Simulation summary

| compound | symmetry | case | functional | result |
|---|---|---|---|---|
| orthorhombic TiCuGe(210) surface | Pnma, no. 62 | slab: large | RPBE | ΔE_H (RPBE) -0.39 eV |
| tetragonal ZrRh2SnSb2(001) surface | P-4m2, no. 115 | - | RPBE | ΔE_H (RPBE) 0.00 eV |
| HfGe2 | I41/amd | (116) surface | RPBE | ΔE_H (RPBE) -0.02 eV |
| monoclinic CoBi3(010) surface | P21/c, no. 14 | - | RPBE | ΔE_H (RPBE) 0.53 eV; ΔE_S (RPBE) 0.11 eV; RPBE adsorption energy difference E_ads(H) − E_ads(S) 0.42 eV |
| tetragonal Hf3Zr3Os4Hg3(001) surface | I4mm, no. 107 | - | RPBE | ΔE_H (RPBE) 0.31 eV |
| tetragonal MoGeSi(001) surface | P4/nmm, no. 129 | slab: large | RPBE | ΔE_H (RPBE) 0.15 eV; ΔE_S (RPBE) -0.60 eV; RPBE adsorption energy difference E_ads(H) − E_ads(S) 0.75 eV |
| orthorhombic Pd2RhSbTe2(001) surface | Pnma, no. 62 | slab: large | RPBE | ΔE_H (RPBE) -0.13 eV; ΔE_S (RPBE) -0.13 eV; RPBE adsorption energy difference E_ads(H) − E_ads(S) 0.00 eV |
| hexagonal Zr2CO(0001) surface | P63mc, no. 186 | - | RPBE | ΔE_H (RPBE) -1.17 eV |
| Sc3ZrN4 | Pm-3m | (100) surface, slab: large | RPBE | ΔE_H (RPBE) 0.24 eV |
| orthorhombic Pd3SnGe2(011) surface | Pnma, no. 62 | slab: large | RPBE | ΔE_H (RPBE) 0.02 eV; RPBE adsorption energy of CO -0.44 eV; E_ads(H) − E_ads(CO) (RPBE) 0.46 eV |
| orthorhombic NiPt6Al2(010) surface | Fmmm, no. 69 | - | RPBE | ΔE_H (RPBE) -0.27 eV; RPBE adsorption energy of OH 0.81 eV; E_ads(H) − E_ads(OH) (RPBE) -1.08 eV |
| rhombohedral Pt2Te3(01-12) surface | R-3c, no. 167 | slab: large | RPBE | ΔE_H (RPBE) -0.20 eV; RPBE adsorption energy of OOH 4.03 eV; E_ads(H) − E_ads(OOH) (RPBE) -4.23 eV |
| tetragonal NdNiSb2(101) surface | P4/nmm, no. 129 | - | RPBE | ΔE_H (RPBE) -0.39 eV; RPBE adsorption energy of OH -1.03 eV; E_ads(H) − E_ads(OH) (RPBE) 0.64 eV |
| cubic MgPtBi | F-43m, no. 216 | - | RPBE | ΔE_H (RPBE) -0.25 eV |
| monoclinic Ni5Pt3(001) surface | P2/m, no. 10 | slab: large | RPBE | ΔE_H (RPBE) -0.35 eV; ΔE_O (RPBE) 0.92 eV; RPBE adsorption energy difference E_ads(H) − E_ads(O) -1.27 eV |
| wurtzite GaP | P63mc | (10-10) surface | RPBE | ΔE_H (RPBE) 0.39 eV |